First-principles data

Q: What does rev-vdW-DF2 give for Ni(PF3)3 adsorbed on Al/Ni-terminated NiAl(110) precovered with 4.9 Al(CH3) per nm² (1.64 nm² cell)?
A: The shortest adsorbate-to-substrate Ni–Al bond distance is 2.57 angstrom, the nearest-neighbor distance from adsorbate Ni to surface Ni is 2.68 angstrom, the d_max(Ni-P) within the adsorbate is 2.10 angstrom and the d_max(F-P) within the adsorbate is 1.61 angstrom.